compound, space group, system, functional, result
ordered W0.5Mo0.5GeSi, #38, (001)-plane biaxial strain: +2%, PBE, V/N 15.0 Å³ per atom
Ge2Sc2Te5, #164, -, LDA (VWN), average electron effective mass 0.49 m0
lanthanum lead hafnium oxide (La2PbHfO6), #148, (0001)-plane biaxial strain: +1.5%, PET-MAD-S 1.6 (machine-learned potential), energy relative to the unstrained structure 5.967 meV atom⁻¹; avg. in-plane stress (+ = tension) 3.902 GPa
barium aluminum tin oxide (BaAl2SnO6), #123, -, MACE-MPA-0 (machine-learned potential), V/N 11.3 Å³ per atom